Task: estimate the DFT (LDA) result for ordered CdSn0.5Ge0.5Br4 (P-1, No. 2) (remark: doubtful: it includes the strain energy of another functional's geometry).
Answer: mixing energy relative to CdGeBr4 and CdSnBr4 in the C2/m structure 3.417 meV per atom